First-principles data

Sc₃RuGe₃ [C2/m, #12] by r2SCAN -> wavelength of the reflectance dip 700 nm, R at the reflectance dip 41 %
Sc4HfPt5 [P4/mmm] by r2SCAN -> wavelength of the reflectance dip 450 nm, R at the reflectance dip 13 %